First-principles data

ωB97X-D3(BJ) run on gaseous SiF3(NHMe)⁺, doublet, cation of: trifluoro(methylamino)silane finished: ZPE = 1.716 eV
ωB97M-V//ωB97X-D3(BJ) run on appearance of Br⁺ from gaseous CFBr under electron impact (co-products: CF + 2 e⁻) finished: thermodynamic threshold energy at 0 K = 14.36 eV
scalar-relativistic PBE0 run on free pair of neutral iron atoms, zero of energy at infinitely separated atoms, lowest electronic state obtained (remark: not checked against measurements) finished: interaction energy ΔE_int at 0.6 Å = 559.7 eV, interaction energy ΔE_int at 0.7 Å = 301.6 eV, interaction energy ΔE_int at 0.8 Å = 171.6 eV, interaction energy ΔE_int at 0.9 Å = 99.18 eV, interaction energy ΔE_int at 1 Å = 56.79 eV, interaction energy ΔE_int at 1.1 Å = 32.29 eV
a collision-limit estimate on r2SCAN-D4//PBE0-D3(BJ) run on gas-phase reaction AlMe3 → AlMe2 + Me (remark: not checked against measurements) finished: common logarithm of an upper bound on the high-pressure-limit rate constant in s⁻¹ at 200 °C = -17.3, common logarithm of an upper bound on the high-pressure-limit rate constant in s⁻¹ at 300 °C = -11.1, common logarithm of an upper bound on the high-pressure-limit rate constant in s⁻¹ at 400 °C = -6.8
PBEsol run on polar orthorhombic (Pca21) ZrO2 with Sc on 6.25% of the cation sites and compensating vacancies on 1.56% of the O sites, ε = 0% (biaxial), (111) film, Zr30Sc2O63 SQS supercell, uniform P reversal, spacer and polar layers trading places (remark: not checked against measurements) finished: energy barrier for polarization reversal = 35.5 meV per formula unit, energy of the switched state relative to the initial state, with the dopant sites unchanged = 13.4 meV per formula unit, spontaneous polarisation along c, taken as half the switched charge = 50.1 μC/cm2
RPBE//rev-vdW-DF2 run on the reaction CH3N(CH)CH3* + O* → CH3N(C)CH3* + OH* on Ru(0001) finished: Ea relative to separately adsorbed reactants = 1.22 eV
r2SCAN run on 4H-SiC [P63mc, #186], Fe_i migration, path: the lowest for long-range travel within one plane, charge +2 (remark: a change of spin could lower the barrier; a rival form or path lies close; the supercell may bias an open shell's anisotropy; not checked against measurements) finished: dE_m/dε for in-plane biaxial strain, (001) plane (ε > 0 in tension) = -160 meV/%, minimum strain derivative of the migration barrier over orientations, uniaxial stress along [100] (tensile strain positive) = -129 meV/%, highest change in migration barrier per unit tensile strain over all orientations, uniaxial stress along [100] = 6 meV/%
r2SCAN+rVV10 run on AlCl3 adsorbed on hydroxylated wurtzite ZnO(0001) with 5.6 bridging OH per nm², coverage 0.92 per nm², reacted: split into AlCl2 (on O and Zn) and Cl (on Zn), 1 Al-Cl bond opened (remark: not checked against measurements; the slab has an unscreened polarization field; counts from the monomer, though the vapour can be largely dimers; other products may be lower) finished: energy change on reactive adsorption of the gas-phase molecule (negative if exothermic) = -4.99 eV